Calculated properties

Within DD-PBE0 on HSE06 geometries, Ca on Al's site next to Li on Al's site in wurtzite AlN (space group P63mc) (charge -2, spin 1/2, about Cs symmetry) is found to have a net spin on all the Al atoms of 0.00 electrons, a net spin on all the Ca atoms of 0.04 electrons, a net spin on all the Li atoms of 0.00 electrons and a net spin on all the N atoms of 0.95 electrons.
Intact adsorbed Ti(OMe)4 on clean Ir(111) (coverage 0.98 per nm²) was studied in r2SCAN on r2SCAN+rVV10 geometries, where its work function with the adsorbate equals 4.20 eV.
The reaction B-O + H2 → B-H + H-O of one molecule with one B-O bond in borosilicate glass (BSG) with 4 B atoms per 15 Si atoms (Si30B8O72 cell) (at one 1.37 Å bond picked as typical, with the attacked B bonded to 3 O, and the leaving O to 1 B and 1 Si at an angle of 118° to the bond) was studied in r2SCAN on r2SCAN+rVV10 geometries (remark: the same calculation in r2SCAN+rVV10 missed its lab check on reaction energies; the glass is a bond-switching model; the attacked bond doesn't fully break), where its reaction energy (from the free gas and the empty glass, negative if favourable) equals 1.09 eV.
an isolated Co adatom on 2 ML of pseudomorphic Ag on Mo(110) was studied in transition-state theory on RPBE with r2SCAN+rVV10's prefactor (remark: not checked against measurements; a lower site may have been missed; the added element's arrangement is assumed; the prefactor is assumed, and may be tenfold off), where its rate per path of exchange with a surface atom (25 °C) equals 2e+06 s⁻¹, its rate per path of exchange with a surface atom (100 °C) equals 3.6e+07 s⁻¹, its rate per path of exchange with a surface atom (250 °C) equals 9.5e+08 s⁻¹ and its rate per path of exchange with a surface atom (400 °C) equals 5.9e+09 s⁻¹.
Within DFT-LDA, In-Lu co-doped wurtzite AlN with 4.17% In and 4.17% Lu on the cation sites (stress-free, one quasi-random Al44In2Lu2N48 cell, uniform polarization reversal through the layered hexagonal structure) (remark: not checked against measurements) is found to have a switching barrier of 200.4 meV per formula unit, an energy of the reversed state relative to the start, with the dopants left in place of 2.0 meV per formula unit and a spontaneous polarization (half the charge switched along c) of 131.7 μC/cm².
The reaction Al-O + H2 → Al-H + H-O of one molecule with one Al-O bond in HfAl2O5 (amorphous) (at one 1.82 Å bond picked as typical, with the attacked Al bonded to 5 O, and the leaving O to 3 Al at angles of 98° and 132° to the bond, in the product) was studied in r2SCAN+rVV10 (remark: a learned potential made the glass; other bonds change too; the attacked bond doesn't fully break), where its distance from the attacked Al to the leaving O equals 2.01 Å, its distance from the attacked Al to the molecule's attacking H equals 1.68 Å, its distance from the molecule's attacking H to the transferred H equals 2.94 Å and its distance from the leaving O to the transferred H equals 0.98 Å.
Within r2SCAN meta-GGA, an O atom (bonded to 1 In and 3 Zn; 3.19 Å from the defect) at an O vacancy holding one H (charge +1; as H on metal; the missing O was bonded to 4 Zn; nearest metals Zn at 1.9 Å, Zn at 2.0 Å, Zn at 2.0 Å, Zn at 3.0 Å and Zn at 3.5 Å) in amorphous InZnO_x (In/Zn = 1/3) (remark: such values missed their lab check; a learned potential made the glass) is found to have a quadrupole coupling C_Q of ¹⁷O of 2.25 MHz and a field-gradient asymmetry η of 0.60.
Within r2SCAN+rVV10, the band of the Mo-O stretch of O bonded to Mo (the lower in wavenumber of 2 such; one mode per cell) at the reacting site after the step S-H* + MoO2Cl2 → S-MoO2Cl* + HCl on germanium (100)-(2×1) surface with one SH group and one hydrogen atom per dimer and the groups lined up on one side of the row (1.3 nm² cell) (remark: the product may have lower forms) is found to have a harmonic wavenumber of 932 cm-1 and a harmonic wavenumber with D in place of H of 932 cm-1.